Calculated properties

* a Si dangling bond (backed by two O and one Si) near the interface of SiO2 on Si(001) (model 2), 0.9 Å into the amorphous SiO2 from interface 1, total charge 0, reaction: Si-F + H2O → Si-OH + HF: RPBE + transition-state theory with a kT/h prefactor (remark: one path at one site in one model; the products have a lower arrangement; not checked against measurements) log10 of the zero-point-corrected reverse rate per second (at 125 °C) 0.9, log10 of the zero-point-corrected reverse rate per second (at 400 °C) 6.0